First-principles data

- MgSr4AsP7 (Cm, No. 8): optB88-vdW (remark: doubtful: it includes the strain energy of another functional's geometry) mixing enthalpy with respect to Cm Sr5AsP7 and Cm Mg5AsP7 5.918 meV/atom